Simulation summary

MnCoTe [F-43m], Fe substituting for Co, 1 in 8; PBEsol; energy of substitution 0.32 eV
Sc4GaN5 [R-3m], Al atom occupying a Ga lattice site (Al_Ga), 1 out of 4; MACE-MPA-0 (machine-learned potential); energy of substitution -2.05 eV
Sn3GeO8 [Cmmm], Nb atom occupying a Sn lattice site (Nb_Sn) (site 1 of 2), 1 out of 6; PET-OMat-S (machine-learned potential); energy of substitution -2.36 eV
Ga2Al3As4Sb [Cm], Sn atom occupying a Ga lattice site (Sn_Ga) (next to 1 As and 3 Sb), 1 out of 6; PBE+D3(BJ) (remark: doubtful: it includes the strain energy of another functional's geometry); energy of substitution 1.31 eV
Al5P3As2 [R3m], Sn substituting for As (site 1 of 2), 1 in 8; PBEsol; energy of substitution 2.28 eV
CSi3 [R3m], P atom occupying a Si lattice site (P_Si) (next to 1 C), 1 out of 21; PBE; energy of substitution -0.18 eV
Ti4Pt4Ge3Si [Amm2], Sc atom occupying a Ti lattice site (Sc_Ti) (site 2 of 3), 1 out of 8; PBEsol; energy of substitution -0.04 eV
In3P2Sb [P3m1], Sn atom occupying a Sb lattice site (Sn_Sb), 1 out of 4; WC (remark: doubtful: it includes the strain energy of another functional's geometry); energy of substitution 0.45 eV